Calculated properties

We ran optB88-vdW on the V_O[0] defect (3-fold site) in tetragonal ordered Hf0.75Ti0.25O2 (I-42m, No. 121) (24-atom supercell) and found that its theoretical widest gap near the Fermi level is 2.264 eV and its theoretical gap between filled and empty levels is 0.591 eV.